Simulation summary

r2SCAN gives tetragonal Cr<sub>4</sub>W<sub>4</sub>Ta [#139] (-2% isotropic strain within the (001) plane) a calculated E<sub>gap</sub> of 0.00 eV.
r2SCAN+rVV10 predicts that orthorhombic MgTeMoO<sub>6</sub> [#18] has a calculated E<sub>gap</sub> of 3.26 eV.
HSE06 gives Rb3KCu2Sb2 [Pm] (-3.6% uniaxial strain along [100]) a calculated E<sub>gap</sub> of 1.76 eV.
PBEsol predicts that orthorhombic Pb<sub>4</sub>Pd [#68] (in the PdSn<sub>4</sub> lattice) has a calculated E<sub>gap</sub> of 0.00 eV.
HSE06 predicts that orthorhombic Bi<sub>2</sub>SbS<sub>4</sub> [#74] (uniaxial [100] strain of -1%) has a calculated E<sub>gap</sub> of 0.00 eV.
HSE06+D3 gives rhombohedral C<sub>4</sub>F<sub>6</sub> [#166] (at 3 GPa) a calculated E<sub>gap</sub> of 7.51 eV.
HSE06+D3 predicts that monoclinic Hf<sub>4</sub>Se<sub>5</sub>S<sub>3</sub> [#6] (Pm configuration, 50% heteroatomic pairs) has a calculated E<sub>gap</sub> of 1.13 eV.
HSE06 gives tetragonal In<sub>2</sub>Cu<sub>3</sub>Sb [#123] a calculated E<sub>gap</sub> of 0.00 eV.
LDA gives BaSrZrS4 [I4mm] a calculated E<sub>gap</sub> of 0.38 eV.
PBEsol gives Zn2SSe [R3m] (at 1.5 GPa) a calculated E<sub>gap</sub> of 1.50 eV.
LDA predicts that hexagonal AlVO<sub>3</sub> [#194] (parallel spin configuration) has a calculated E<sub>gap</sub> of 0.00 eV.
MN12-SX predicts that C4H8N2O4 [C2/m] (at 4 GPa) has a calculated E<sub>gap</sub> of 4.56 eV.
PBEsol gives PtNi2Sn4 [R-3m] a calculated E<sub>gap</sub> of 0.00 eV.
GFN1-xTB (tight binding) gives VMo3S7Se [Cm] a calculated E<sub>gap</sub> of 0.00 eV.
HSE06 predicts that cubic GaInNb<sub>6</sub> [#200] (uniaxial [111] strain of +1.2%) has a calculated E<sub>gap</sub> of 0.00 eV.
r2SCAN predicts that Co4Ni4N [I4/mmm] (+2.4% uniaxial strain along [001]) has a calculated E<sub>gap</sub> of 0.00 eV.